| Compound | Case | Method | Remark | Minimum barrier for a single hop converting M–H to hydroxyl, q = +1 [eV] | Lowest elementary-step migration energy of metal-bound H to another metal, charge +1 [eV] |
|---|---|---|---|---|---|
| V_O–H complex with a single H in a-InGaZnO<sub>4</sub> (quenched at 270 K/ps) | 4-site average, local environment 2 In + 2 Zn | HSE06 | a learned potential made the glass; not checked against measurements; in r2SCAN it would probably ionise first at some sites | 1.53 | 1.98 |